Simulation summary

compound  symmetry  functional  volume [Å³ per atom]
Y5Rh4Pd  P4/mmm  r²SCAN  20